DFT results

Within DFT-r2SCAN, ordered TiTa0.5Nb0.5C2 [Pmm2, no. 25] is found to have a ΔHf of -0.93 eV/atom.

Within DFT-PBEsol, KTlPb2Cl6 [R3] is found to have a ΔHf of -1.31 eV/atom.

Tl3ClBr2 [P-3m1, no. 164] was studied in DFT-PBEsol, where its ΔHf equals -0.91 eV/atom.

Within DFT-HSE06, MgLuCu2 [Fm-3m, no. 225] is found to have a ΔHf of -0.18 eV/atom.

Ti3N [R-3c, no. 167] was studied in vdW-DF3-opt2, where its ΔHf equals -1.08 eV/atom.

BaZrCu [P4/nmm, no. 129] was studied in r²SCAN+SOC, where its ΔHf equals 0.12 eV/atom.

Within DFT-r2SCAN, LiRbKAs [F-43m, no. 216] is found to have a ΔHf of -0.19 eV/atom.

Within MACE-MPA-0 (machine-learned potential), Sr4ZnAu [P4/mmm, no. 123] is found to have a ΔHf of -0.27 eV/atom.

Within DFT-r2SCAN, TaIrGe [F-43m, no. 216] is found to have a ΔHf of -0.70 eV/atom.

Mg2Sc2Pd [I4/mmm] was studied in SCAN (remark: doubtful: it includes the strain energy of another functional's geometry), where its ΔHf equals -0.44 eV/atom.

TaPt5 [C2/m, no. 12] was studied in vdW-DF3-opt1, where its ΔHf equals -0.54 eV/atom.

Within DFT-r2SCAN, CuGeTe [Pmn21, no. 31] is found to have a ΔHf of 0.11 eV/atom.

ZrNb2CN2 [I4mm, no. 107] was studied in DFT (LDA) (remark: doubtful: it includes the strain energy of another functional's geometry), where its ΔHf equals -1.39 eV/atom.

Within PET-OMAD-S (machine-learned potential), ordered Sc0.4In0.2Al0.4N [I4mm, no. 107] is found to have a ΔHf of -1.19 eV/atom.

ordered In0.4Sc0.6N [C2/m, no. 12] was studied in r²SCAN+D3(BJ), where its ΔHf equals -1.33 eV/atom.

Within r²SCAN+D3(BJ)-ATM, In3Ga3Sb2As2P2 [Cm, no. 8] is found to have a ΔHf of -0.30 eV/atom.

ordered SnS0.25Se0.75 [Pmmm, no. 47] was studied in DFT (LDA) (remark: doubtful: it includes the strain energy of another functional's geometry), where its ΔHf equals -0.40 eV/atom.

ordered In0.25Al0.5Ga0.25Sb [I-4, no. 82] was studied in DFT-r2SCAN, where its ΔHf equals -0.25 eV/atom.

Within mBEEF, HfCrAg [P4/nmm, no. 129] is found to have a ΔHf of 0.08 eV/atom.

ordered Zr1.5Ti0.5PTe2 [Pm, no. 6] was studied in vdW-DF2, where its ΔHf equals -0.98 eV/atom.

V2Al5Zn [Cmmm, no. 65] was studied in AM05 (remark: doubtful: it includes the strain energy of another functional's geometry), where its ΔHf equals -0.24 eV/atom.

Within MACE-MPA-0 (machine-learned potential), HfZrSn [P4/nmm] is found to have a ΔHf of -0.40 eV/atom.

Within DFT-HSE06, TiV2Cr [P4/mmm, no. 123] is found to have a ΔHf of 0.27 eV/atom.

LiCa2La3Co3Cu3 [C2, no. 5] was studied in r²SCAN+rVV10, where its ΔHf equals 0.13 eV/atom.